DFT results

Q: What does PBEsol+DMFT give for the Mn-Cu-Al compound MnCu3Al4 (P4/mmm, no. 123)?
A: The largest lasting moment of a d shell in the paramagnet is 2.526 μB and the largest instantaneous moment of a d shell is 2.918 μB.

Q: What does optB88-vdW give for vanadium-site tantalum in V-Rh compound VRh3 (Pm-3m, no. 221) (on 1 of 8 sublattice sites) (remark: doubtful: it includes the strain energy of another functional's geometry)?
A: The substitution energy is -0.84 eV.

Q: What does r²SCAN+D3(BJ)-ATM give for yttrium-site lanthanum (next to 3 S and 3 Se) in Y8CSe3S4 (R-3m, no. 166) (on 1 of 16 sublattice sites)?
A: The density of states within about 0.4 eV of the Fermi level is 0.337 states/eV per atom.

Q: What does LDA give for SbSeCl (C2/m) (remark: doubtful: it includes the strain energy of another functional's geometry)?
A: The energy of formation is -0.58 eV/atom.

Q: What does SevenNet-0 (machine-learned potential) give for CaY2O4 (Cmcm)?
A: The shear modulus (Hill average) is 38.02 GPa, the Young's modulus (Hill average) is 102.2 GPa, the Poisson's ratio (Hill average) is 0.344, the longitudinal speed of sound in a polycrystal is 5.898 km/s, the transverse speed of sound in a polycrystal is 2.873 km/s and the elastic Debye temperature is 393.9 K.

Task: estimate the r2SCAN result for the (10-10) surface of MgCN2 (R-3m) (5.6 Å film) (remark: doubtful: the cells may differ in a second way, such as a distortion that only some of them made, so their differences needn't come from the stated change).
Answer: electron affinity 3.72 eV

Task: estimate the HSE06 result for the (11-20) surface of Sc2CuGa3 (P3m1) (8.4 Å film).
Answer: density of states within about 0.2 eV of the Fermi level 0.420 states/eV per atom

Q: What does r2SCAN give for magnesium-site silver (4-fold site) in magnesium silicide Mg9Si5 (P6_3/m, no. 176) (on 1 of 18 sublattice sites)?
A: The substitution energy is 0.50 eV.